Crystal & Space group & Theory & Result \\
\hline
LaCu9Al4 & I4/mcm & r²SCAN & magnitude of the Al quadrupole coupling constant 4.22 MHz; Al NQR frequency ν_NQR (highest line) 1.22 MHz \\
Mg30ZnVO32 & P4/mmm & r²SCAN+U & magnitude of the V quadrupole coupling constant 0.080 MHz; V NQR frequency ν_NQR (highest line) 0.017 MHz \\